Calculated properties

crystal & space group & case & functional & remark & result \\
\hline
Li$_{3}$Ba$_{4}$ZrSi$_{4}$ & P$\bar{4}$2m, tetragonal & - & r²SCAN+rVV10 & - & shear modulus 19 GPa; Young's modulus 48 GPa \\
Sc2W5O2 & I4/mmm & - & r²SCAN+rVV10 & - & volume 14 Å³ per atom \\
ScHf$_{4}$N$_{5}$ & R$\bar{3}$m, rhombohedral & (10$\bar{1}$7)-oriented surface & r2SCAN & - & work function 2.6 eV \\
Nb4W2AgBi & Cmcm & - & r2SCAN & - & density 11.23 g/cm³; energy above competing phases 115 meV/atom; cohesive energy 5.79 eV/atom; states at Fermi level 0.76 per eV per atom \\
TiNiCu$_{2}$ & Pmmn, orthorhombic & (100)-oriented surface, spin-restricted & r2SCAN & - & surface energy 2.1 J/m² \\
Lu2TiTa2Si4 & P41212 & - & r2SCAN & - & formation energy -0.8 eV per atom \\
CuReO$_{4}$ & P3$_{1}$21, trigonal & - & r2SCAN & - & volume 17 Å³ per atom \\
BiInSe$_{2}$ & P2$_{1}$/m, monoclinic & - & HSE06 & without spin-orbit coupling & computed band gap 0.3 eV \\